r2SCAN+rVV10 predicts that U2CSe2 (Pnma) has a density of 10.46 g/cm³, an energy relative to competing phases of 182 meV atom⁻¹, an energy of cohesion of 6.07 eV atom⁻¹ and a Fermi-level density of states of 0.52 per eV per atom.
r2SCAN+rVV10 predicts that K4BaU3O12 (R-3) has a density of 5.96 g/cm³, an energy relative to competing phases of 31 meV atom⁻¹ and an energy of cohesion of 5.93 eV atom⁻¹.
r2SCAN gives ordered Rb0.6K0.4I (C2/m) a density of 2.97 g/cm³, an energy relative to competing phases of 45 meV atom⁻¹ and an energy of cohesion of 2.70 eV atom⁻¹.
PBE predicts that Ta4ZnB4 (Immm) has a density of 13.17 g/cm³, an energy relative to competing phases of 125 meV atom⁻¹, an energy of cohesion of 7.12 eV atom⁻¹ and a Fermi-level density of states of 0.50 per eV per atom.
In experiments on Sb2OS2 (kermesite, P-1), the density is 4.68 g/cm³. r2SCAN+D4 gives Sb2OS2 (Pnma) a density of 4.46 g/cm³ and an energy relative to competing phases of 78 meV atom⁻¹.
r2SCAN gives MgPdHg (P-3m1) a density of 10.44 g/cm³, an energy of cohesion of 2.48 eV atom⁻¹ and a Fermi-level density of states of 0.30 per eV per atom.
r2SCAN+rVV10 predicts that SrMn2N2 (P-3m1) has a density of 5.48 g/cm³, an energy relative to competing phases of 54 meV atom⁻¹ and an energy of cohesion of 4.40 eV atom⁻¹.
r2SCAN gives InIrS3 (Pna2_1) a density of 7.31 g/cm³, an energy relative to competing phases of 91 meV atom⁻¹ and an energy of cohesion of 4.22 eV atom⁻¹.
PBEsol predicts that Bi2HgF8 (R-3m) has a density of 8.73 g/cm³.
PBE predicts that AgSbCl6 (R-3) has a density of 3.29 g/cm³, an energy relative to competing phases of -2 meV atom⁻¹ and an energy of cohesion of 2.37 eV atom⁻¹.
r2SCAN predicts that Na3CoO3 (P-1) has a density of 3.08 g/cm³, an energy relative to competing phases of -9 meV atom⁻¹ and an energy of cohesion of 3.85 eV atom⁻¹.
PBE gives LiPt3O4 (Pm-3n) a density of 11.66 g/cm³, an energy relative to competing phases of 0 meV atom⁻¹, an energy of cohesion of 4.59 eV atom⁻¹ and a Fermi-level density of states of 0.18 per eV per atom.
When GdVO4 (I41/amd) is measured, the density is 5.48 g/cm³ (zircon, single crystal). r2SCAN predicts that zircon-type GdVO4 has a density of 5.48 g/cm³, an energy relative to competing phases of -220 meV atom⁻¹ and an energy of cohesion of 6.59 eV atom⁻¹.
r2SCAN gives Ca3Co4Ga4 (I-43m) a density of 5.25 g/cm³, an energy relative to competing phases of 72 meV atom⁻¹, an energy of cohesion of 3.61 eV atom⁻¹ and a Fermi-level density of states of 0.29 per eV per atom.
r2SCAN gives NaYCu2O4 (P4/mmm) a density of 5.47 g/cm³, an energy relative to competing phases of 21 meV atom⁻¹ and an energy of cohesion of 4.93 eV atom⁻¹.
r2SCAN gives TmAgPb (P-62m) a density of 11.23 g/cm³, an energy relative to competing phases of 22 meV atom⁻¹ and a Fermi-level density of states of 0.12 per eV per atom.
PBE predicts that Ba2PdO2I2 (I4/mmm) has a density of 5.44 g/cm³, an energy relative to competing phases of 69 meV atom⁻¹ and an energy of cohesion of 3.99 eV atom⁻¹.
r2SCAN predicts that MgAu3 (Pmmn) has a density of 14.75 g/cm³, an energy of cohesion of 3.40 eV atom⁻¹ and a Fermi-level density of states of 0.281 per eV per atom.
r2SCAN gives CaNiPt (Imma) a density of 9.70 g/cm³, an energy of cohesion of 4.80 eV atom⁻¹ and a Fermi-level density of states of 0.88 per eV per atom.
r2SCAN gives MgMnGe (P4/nmm) a density of 4.79 g/cm³, an energy relative to competing phases of -41 meV atom⁻¹, an energy of cohesion of 3.24 eV atom⁻¹ and a Fermi-level density of states of 0.29 per eV per atom.
r2SCAN gives Zr2WSn (F-43m) a density of 10.22 g/cm³, an energy relative to competing phases of 514 meV atom⁻¹ and an energy of cohesion of 5.59 eV atom⁻¹.
r2SCAN+rVV10 gives K2NiPt2S4 (Fmmm) a density of 5.39 g/cm³, an energy relative to competing phases of 27 meV atom⁻¹ and an energy of cohesion of 4.31 eV atom⁻¹.
r2SCAN predicts that BaRhF7 (P-1) has a density of 4.18 g/cm³, an energy relative to competing phases of 13 meV atom⁻¹ and an energy of cohesion of 4.01 eV atom⁻¹.
PBE gives CrB3 (R-3m) a density of 4.70 g/cm³, an energy of cohesion of 6.02 eV atom⁻¹ and a Fermi-level density of states of 0.38 per eV per atom.